First-principles data

With B3LYP-D4/C-PCM with no outer waters, we obtain for [AlF4(H2O)2]⁻(aq) (singlet state, octahedral geometry) a shortest bond length from Al to F of 1.774 Å, a longest bond length from Al to F of 1.779 Å and a bond length from Al to water of 2.098 Å.